First-principles data

Within PBEsol, a sheet of TiSnSe4 (-1% biaxial strain in its plane) is found to have a theoretical VBM–CBM gap of 0.0 eV.
Within AM05, HfGeO4 in R-3m is found to have a theoretical VBM–CBM gap of 1.6 eV.